Simulation summary

- B3 aluminum arsenide, silver interstitial: HSE06 distance from the Ag atom to its nearest neighbour, Al (charge +1) 2.60 Å, distance from the Ag atom to its nearest neighbour, Al (charge 0) 2.57 Å